{"formula": "chlorinated monoclinic HfO2(-111), with 2.3 terminal Cl and 6.9 bridging Cl per nm²", "xc": "HSE06 ΔSCF on r2SCAN+rVV10 geometries", "remark": "its lab check passed, but had no case like this", "core-level O 1s binding energy (interior line, about 6 Å deep, from the vacuum level, calibrated to one measured line) [eV]": 537.04}
{"formula": "OH-terminated amorphous Al₂O₃ (7.2 OH nm⁻²)", "case": "surface O atom (bonded to H and 2 Al; donating an H bond to O; 2.5 Å below the adsorbate-free surface's top heavy atom) beside intact adsorbed GeCl4, adsorption density 0.90 nm⁻²", "xc": "PBEsol ΔSCF on r2SCAN+rVV10 geometries", "remark": "its lab check passed, but had no case like this; one small patch, and a learned potential made the glass; the surface is metastable, as it has a lower form; a bond of the surface opens", "core-level O 1s binding energy (from the vacuum level of the adsorbate-free surface, calibrated to one measured line) [eV]": 537.54, "core-level O 1s binding-energy shift (relative to the substrate's own line) [eV]": 1.50}
{"formula": "low-cristobalite SiO₂ (101) facet terminated by single silanols at 4.9/nm²", "case": "surface O atom (bonded to H and Si, and to Al of the adsorbate; 0.1 Å below the adsorbate-free surface's top heavy atom) beside the adsorbed product of the step O-AlMe2* + H2O → O-AlMe(OH)* + CH4 (earlier: AlMe3 monomer binds at O-H and loses Me as CH4), adsorption density 0.61 nm⁻²", "xc": "HSE06 ΔSCF on r2SCAN+rVV10 geometries", "remark": "its lab check passed, but had no case like this; the product may have lower forms", "core-level O 1s binding energy (from the vacuum level of the adsorbate-free surface, calibrated to one measured line) [eV]": 540.02, "core-level O 1s binding-energy shift (relative to the substrate's own line) [eV]": 2.07}
{"formula": "hydroxyl-covered monoclinic ZrO₂(1̄11) with a bridging OH density of 4.5 × 10¹⁴ cm⁻²", "case": "surface O atom (bonded to H and Zr; accepting an H bond from O; 0.8 Å above the adsorbate-free surface's top heavy atom) beside intact adsorbed iPrOH, adsorption density 0.75 nm⁻²", "xc": "r2SCAN ΔSCF on r2SCAN+rVV10 geometries", "remark": "its lab check passed, but had no case like this; a bond of the surface opens", "core-level O 1s binding energy (from the vacuum level of the adsorbate-free surface, calibrated to one measured line) [eV]": 535.81, "core-level O 1s binding-energy shift (relative to the substrate's own line) [eV]": 1.15, "initial-state part of the O 1s shift (relative to the substrate's own line) [eV]": -0.09, "final-state (screening) part of the O 1s shift (relative to the substrate's own line) [eV]": 1.24}